rev-vdW-DF2 run on bare Ta(110) surface, ordered monolayer of the amine C6H7N (R-NH2 → RNH2*, R = phenyl), 4.35 molecules per nm², 2 per cell (remark: not every molecule is bonded to the surface; a ring has leant over, and binds through its carbons) finished: mean number of bonds to the surface = 6 per molecule, mean bond length from the molecule's C to the surface's Ta = 2.44 Å, bond length from the molecule's N to the surface's Ta = 2.24 Å
rev-vdW-DF2 run on adsorbate-free Cu2O(111), ordered monolayer of the carboxylic acid C8H8O2 (R-COOH → RCOO* + H*, R = benzyl, H* on a surface anion), 3.23 molecules per nm², 1 per cell (remark: a non-stoichiometric surface may be more stable; protons moved, so the layer isn't quite the equation's product; includes a rearrangement of the surface) finished: mean number of bonds to the surface = 1 per molecule, bond length from the molecule's O to the surface's Cu = 1.86 Å
rev-vdW-DF2 run on (111) face of Si with one Si–H bond per top-layer atom, ordered monolayer of the alkene C9H10 (Si-H* + R-CH=CH2 → Si-CH2CH2R*, R = benzyl), 3.91 molecules per nm², 2 per cell finished: mean number of bonds to the surface = 1 per molecule, mean bond length from the molecule's C to the surface's Si = 1.92 Å
rev-vdW-DF2 run on bare Ni(111) surface, ordered monolayer of the carboxylic acid C3H6O2 (R-COOH → RCOO* + ½ H2, R = ethyl), 4.81 molecules per nm², 1 per cell finished: mean number of bonds to the surface = 2 per molecule, mean bond length from the molecule's O to the surface's Ni = 1.94 Å
rev-vdW-DF2 run on clean monoclinic HfO2(001), ordered monolayer of the thiol C6HF5S (R-SH → RS* + H*, R = pentafluorophenyl, H* on a surface anion), 2.53 molecules per nm², 2 per cell (remark: includes a rearrangement of the surface) finished: mean number of bonds to the surface = 1 per molecule, mean bond length from the molecule's S to the surface's Hf = 2.54 Å
rev-vdW-DF2 run on clean anatase TiO2(101) surface, ordered monolayer of the thiol C7H8S (R-SH → RS* + H*, R = benzyl, H* on a surface anion), 3.45 molecules per nm², 2 per cell (remark: protons moved, so the layer isn't quite the equation's product) finished: mean number of bonds to the surface = 1 per molecule, mean bond length from the molecule's S to the surface's Ti = 2.77 Å